Computed values

compound & symmetry & system & functional & result \\
\hline
potassium calcium thorium oxide K$_{2}$CaThO$_{4}$ & P2/m & - & r2SCAN & electron effective mass for density of states calculations 0.73 m₀; N$_{C}$ (300 K) 1.6e+19 cm^-3; energy of the next conduction band above the lowest one 0.16 eV; hole mass 2.4 m₀; hole density-of-states effective mass 3.0 m₀; VB effective density of states at room temperature 1.3e+20 cm^-3 \\
intermetallic BaSr$_{2}$Ga & P4/mmm & - & r2SCAN & maximum ρλ over the transport axes 708 ×10⁻¹⁶ Ω m² \\
MgCrON & P4/mmm & - & r2SCAN & maximum spin moment within an atomic sphere 2.29 μ_B \\
calcium manganese protactinium oxide CaMnPa$_{2}$O$_{8}$ & Cmmm & - & r2SCAN shifted to the HSE06 gap & direct absorption onset at α = 1 μm⁻¹ 3.00 eV; computed onset–gap separation (E$_{onset}$ − E$_{gap}$) 0.09 eV; direct absorption onset at α = 10 μm⁻¹ 3.41 eV; direct absorption coefficient at 589 nm 0.00 per μm; limiting efficiency of a 0.5-micrometre-thick solar cell based on the direct absorption spectrum 4.3 % \\
MgNb2Co2 & P4/mbm & - & r2SCAN & principal component of the electric field gradient at the magnesium site 1.04 ×10²¹ V/m²; electric field gradient asymmetry η at the magnesium nucleus 0.00; size of the Mg NMR quadrupolar coupling C$_{Q}$ 4.99 MHz; highest zero-field quadrupole resonance frequency of the Mg nuclei 1.50 MHz; principal component of the electric field gradient at the niobium site 6.07 ×10²¹ V/m²; electric field gradient asymmetry η at the niobium nucleus 0.62 \\
Ag$_{2}$P$_{2}$O$_{7}$ & C2/m & - & r2SCAN & closest P–O contact distance 1.51 Å; closest Ag–O contact distance 2.12 Å \\
intermetallic BaCa$_{2}$Au$_{6}$ & Immm & - & r2SCAN & heat of formation -0.71 eV per atom \\
sodium zirconium tin selenide Na$_{2}$ZrSnSe$_{4}$ & P2/m & - & r2SCAN+rVV10 & heat of formation -1.25 eV per atom \\
rubidium actinium rhenium nitride Rb$_{2}$AcReN$_{4}$ & Pmn2$_{1}$ & - & r2SCAN & closest Re–N contact distance 1.80 Å; closest Ac–N contact distance 2.38 Å; closest Rb–N contact distance 2.67 Å \\
intermetallic Nb$_{3}$WMo$_{2}$ & Imma & - & r2SCAN & unscreened Drude ħω_p 7.79 eV; smallest principal Drude plasma energy ħω_p 7.34 eV; energy of the lowest-lying plasmon 11.67 eV; localized surface plasmon resonance quality factor −ε$_{1}$/ε$_{2}$ at 633 nm 0.20; solar-weighted absorptance of an optically thick sample 32 %; VLT (10 nm film) 21 % \\
C$_{8}$H$_{16}$N$_{6}$S$_{2}$ & C2/c & - & r2SCAN+rVV10 & V/N 9.1 A^3/atom \\
C24H16HgMn2N4S6Sb2 & P-1 & - & HSE06 & computed minimum direct band gap 2.04 eV; computed E$_{g}$^SOC 2.01 eV \\
rubidium lithium zinc chloride RbLiZnCl$_{4}$ & P2$_{1}$/m & - & r2SCAN+rVV10 & closest Zn–Cl contact distance 2.22 Å; closest Li–Cl contact distance 2.34 Å; closest Rb–Cl contact distance 3.21 Å \\
UNI & P4/nmm & - & r2SCAN+rVV10 & computed E$_{g}$^SOC 0.00 eV \\
Sr$_{2}$MnSbO$_{6}$ & I4/m & - & r2SCAN+U & stiffness matrix element C$_{16}$ 10.3 GPa \\
FeSbO2 & R-3m & 121Sb Mössbauer spectrum & r2SCAN & δ$_{IS}$ (Sb, rel. to InSb) -4.65 mm/s; signed quadrupole coupling constant (QCC) of Sb -11.49 mm/s; principal component of the electric field gradient at the antimony site 26.2 ×10²¹ V/m²; electric field gradient asymmetry η at the antimony nucleus 0.00 \\